Computed values

Task: estimate the r²SCAN+rVV10 result for Ca4Zn2As2Te3 (P-3m1).
Answer: density 4.70 g/cm³, energy above competing phases 29 meV/atom and cohesive energy 3.74 eV/atom

Q: What does r²SCAN give for orthorhombic Cs3In2Sb3 (cesium indium antimonide) (Cmcm)?
A: The density is 5.03 g/cm³, the energy above competing phases is 32 meV/atom and the cohesive energy is 2.34 eV/atom.

Q: What does r²SCAN+rVV10 give for Mg2In2SeS4 (P-3m1)?
A: The density is 3.92 g/cm³, the energy above competing phases is 56 meV/atom and the cohesive energy is 3.77 eV/atom.

Q: What does r²SCAN give for orthorhombic Mg2NiIr2Ga intermetallic (Cmcm)?
A: The density is 10.30 g/cm³, the energy above competing phases is -9 meV/atom, the cohesive energy is 4.63 eV/atom and the states at Fermi level is 0.47 per eV per atom.

Q: What does r²SCAN+rVV10 give for orthorhombic CuHgTeI (Pna2_1)?
A: The density is 7.03 g/cm³, the energy above competing phases is 35 meV/atom and the cohesive energy is 2.39 eV/atom.

Task: estimate the r²SCAN result for tetragonal Ti8Pt8Ge4Si3Sb (I-4m2).
Answer: density 9.60 g/cm³, energy above competing phases 32 meV/atom, cohesive energy 5.75 eV/atom and states at Fermi level 0.51 per eV per atom

Task: estimate the r²SCAN result for hexagonal Zr3CuBe5 intermetallic (P-62m).
Answer: density 5.05 g/cm³, energy above competing phases 50 meV/atom, cohesive energy 4.61 eV/atom and states at Fermi level 0.57 per eV per atom

Q: What does r²SCAN give for cubic MgTiOsIr intermetallic (F-43m)?
A: The density is 12.91 g/cm³, the energy above competing phases is 153 meV/atom, the cohesive energy is 5.91 eV/atom and the states at Fermi level is 0.74 per eV per atom.

Task: estimate the r²SCAN result for tetragonal La4CuSb4 (lanthanum copper antimonide) (I-42m).
Answer: density 6.40 g/cm³, energy above competing phases 41 meV/atom, cohesive energy 4.63 eV/atom and states at Fermi level 0.27 per eV per atom

Q: What does r²SCAN give for orthorhombic Sr2Zn3In5 intermetallic (Ibam)?
A: The density is 6.32 g/cm³, the energy above competing phases is 23 meV/atom, the cohesive energy is 2.39 eV/atom and the states at Fermi level is 0.32 per eV per atom.

Task: estimate the r²SCAN result for cubic ScRu2 intermetallic (Fd-3m).
Answer: density 8.46 g/cm³, energy above competing phases 46 meV/atom, cohesive energy 5.89 eV/atom and states at Fermi level 0.80 per eV per atom

Task: estimate the r²SCAN result for tetragonal Pd4Pt4Sn intermetallic (I4/mmm).
Answer: density 15.80 g/cm³, energy above competing phases -3 meV/atom, cohesive energy 4.95 eV/atom and states at Fermi level 1.02 per eV per atom

Task: estimate the r²SCAN+rVV10 result for orthorhombic MoRuBi4 intermetallic (P2_12_12).
Answer: density 11.41 g/cm³, cohesive energy 3.57 eV/atom and states at Fermi level 0.043 per eV per atom

Q: What does r²SCAN give for Ti5Hg3B4CN (P3m1) (no spin)?
A: The density is 8.63 g/cm³, the cohesive energy is 5.34 eV/atom and the states at Fermi level is 0.382 per eV per atom.

Task: estimate the r²SCAN result for triclinic La6Nb5SiO24 (P-1).
Answer: density 5.68 g/cm³, energy above competing phases 43 meV/atom and cohesive energy 6.92 eV/atom

Task: estimate the r²SCAN result for hexagonal Ti6Hg2PbC3 (titanium mercury lead carbide) (P6_3/mmc).
Answer: density 8.60 g/cm³, energy above competing phases 0 meV/atom, cohesive energy 5.23 eV/atom and states at Fermi level 0.37 per eV per atom